Computed values

Ti4Ta2CoNi [P4/mmm] by MACE-MPA-0 (machine-learned potential) → energy of mixing ΔE_mix (reference states: Ti2TaNi and Ti2TaCo, both in space group P4/mmm) 3.036 meV atom⁻¹